First-principles data

According to MACE-MPA-0 (machine-learned potential), Fe2HfTiO6 (R3) (at 3 GPa) (remark: doubtful: it relaxed to a cell whose proportions differ from the given one's by over 8%) has a volume of 11.3 Å³/atom.

According to MS2, K3NaO6Se2 (P-3, #147) has a volume of 17.3 Å³/atom.